Task: estimate the transition-state theory on RPBE//r2SCAN+rVV10 result for the etch step (*Si)(*SiH)2SiH + CF2(g) → (*Si)(*SiH)SiH-CF2-*SiH (CF2 inserting into the Si-Si chain bond) on slab of Si(110) whose top-layer atoms are each capped with one H (1.25 nm² surface cell) (remark: r2SCAN+rVV10 missed its lab check on barriers).
Answer: log10 of the reaction rate per free site in s⁻¹ from the gas phase at 1 Torr and 25 °C -11.5, log10 of the reaction rate per free site in s⁻¹ from the gas phase at 1 Torr and 250 °C -6.0 and log10 of the reaction rate per free site in s⁻¹ from the gas phase at 1 Torr and 600 °C -3.0

Q: What does transition-state theory on r2SCAN+rVV10 give for the reaction O-Hf(C5H5)(NMe2)2* + NH2 → O-Hf(C5H5)(NMe2)(NMeCH2)* + NH3 (hydrogen abstraction by a radical; following O-H* + HfCp(NMe2)3 → O-Hf(C5H5)(NMe2)2* + HNMe2; the grafted Hf is bonded to one O of the surface) on α-cristobalite SiO2(101) with 4.9 Q3 silanols (single Si-OH) per nm² (1.63 nm² surface cell) (remark: not checked against measurements; depends on whether the radical takes a hydrogen bond)?
A: The log10 of the reaction rate per free site in s⁻¹ from the gas at 1 Torr and 100 °C is 5.0, the log10 of the reaction rate per free site in s⁻¹ from the gas at 1 Torr and 200 °C is 4.6, the log10 of the reaction rate per free site in s⁻¹ from the gas at 1 Torr and 300 °C is 4.4 and the log10 of the reaction rate per free site in s⁻¹ from the gas at 1 Torr and 400 °C is 4.2.